First-principles data

With DFT-r2SCAN, we obtain for an Al-on-Zr substitution adjacent to a N-on-O substitution (Al_Zr–N_O) in ordered Hf₀.₅Zr₀.₅O₂ (space group Pc) (polar orthorhombic phase, alternating Hf and Zr (001) planes, +1 charge state, 3-fold coordinated O site, C1 symmetry) a N-O bond distance at the defect site of 1.425 Å, an average Al–O bond length over 2 bonds to the defect Al of 1.833 Å and a total spin magnetic moment of 1 μB.